Q: What does r²SCAN-D4//rev-vdW-DF2 give for solid Ni(C8H16N3S2)2 (C8H16N3S2 has SMILES CCN(CC)C([S-])=NC(=S)N(C)C) (molecular crystal, space group P21/c, 2 formula units per primitive cell) (remark: the same calculation in rev-vdW-DF2 missed its lab check on differences between like compounds; melting and decomposition are ignored; this method overstates metal-organics' vapor pressures, on average over tenfold; a very soft mode may overstate the entropy and pressure)?
A: The log10 vapour pressure (Pa) at 25 °C is -13.5, the log10 vapour pressure (Pa) at 275 °C is 2.4, the log10 vapour pressure (Pa) at 325 °C is 4.0, the log10 vapour pressure (Pa) at 375 °C is 5.3 and the sublimation temperature T_sub at a vapour pressure of 1 mmHg is 540 K.

Task: estimate the HSE06 on r²SCAN geometries result for a Zn atom (bonded to 4 O; 3.25 Å from the defect) at interstitial H (charge +1; as a hydroxyl; nearest metals Ga at 2.5 Å, Zn at 2.6 Å, Ga at 3.2 Å, Zn at 3.3 Å and Ga at 3.3 Å) in amorphous Ga-Zn oxide (Ga:Zn = 2:1) (remark: such values missed their lab check; a learned potential made the glass; includes a lasting rearrangement of the glass; the sign means little, as η is near 1).
Answer: ⁶⁷Zn NQCC (C_Q) 13.1 MHz